First-principles data

monoclinic ordered In0.75Al0.25Sb0.75As0.25 in Pm by r2SCAN -> volume 32.0 Å3/atom
monoclinic ordered Rb0.5K0.5GaH in Cm by PBEsol -> formation energy referenced to the R-3m phases of KGaH and RbGaH 2.095 meV atom⁻¹
trigonal Sn2Hf3S2Se8 in P-3m1, Ga_Sn, 1 in every 6 substituted by rVV10 -> ΔE_sub 0.48 eV
cotunnite-type manganese(II) fluoride(0 1 0) surface in Pnma, film thickness 10.5 Å by r2SCAN+rVV10 (remark: not the ground state) -> net magnetization 1.67 μB/atom